Simulation summary

Re on Ru's site in amorphous Ru37Ta37N26, mean over sites by r²SCAN (remark: a learned potential made the glass) → Bader effective charge of Re, positive for electron loss -0.35 e, Bader region volume of the Re atom 17.5 Å³, atomic magnetic moment of Re 0 μ_B, nearest-neighbor distance of Re 2.27 Å
W₂C (P3̄1m), Re atom occupying a W lattice site (Re(W)) by r²SCAN → QTAIM atomic charge q(Re) 0.36 e, Re magnetic moment 0 μ_B, Ω_rel -0.8 Å³, shortest rhenium-carbon distance 2.06 Å